Simulation summary

Crystal	Space group	Case	Functional	Remark	Calculated gap between filled and empty levels [eV]
AgCuZnSnSe4	I-4	-	hybrid DFT (HSE06)	-	0.865
ε-FeSi	-	substitutional Zn on the Fe site, on 1 of 16 sublattice sites	HLE17	doubtful: the moment doesn't fit the electron count, so bands are partly filled on this k-mesh	0.000